At the PBEsol level, TiWO5 (Pmn21) (+0.5% biaxial strain in the (001) plane) shows a strain energy of 0.465 meV atom⁻¹ and a mean in-plane stress σ∥ (positive = tensile) of 1.416 GPa.
According to r2SCAN, HfSi5N8 (Pm) has a mean Hf-site bond distance (CN = 4) of 1.970 Å.
At the PBE+D3(BJ) level, TaSnSe4 (P-3m1) shows a formation energy of -0.43 eV per atom.
At the PBE level, GaAlAs2 (Cm) shows a formation energy of -0.41 eV per atom.